Simulation summary

YCp3 adsorbed on α-cristobalite SiO2(101) with 4.9 single silanols per nm², 0.61 intact molecules per nm² by r²SCAN+rVV10 → shortest Y-O bond length between adsorbate and surface 2.48 Å, largest adsorption-induced change in Y-C bond length 0.102 Å, maximum adsorption-induced C–C bond length change 0.018 Å